First-principles data

We ran PBEsol ΔSCF on r²SCAN geometries on Na_In in zinc-blende indium phosphide (charge -2, atom: P with 3 In at 2.50 Å and 1 Na at 2.62 Å, 2.6 Å from the defect) (remark: such values missed their lab check, which had only other elements; one k-point can split like atoms by about 0.3 eV) and found that its P 2p BE shift vs. pristine crystal is -1.11 eV.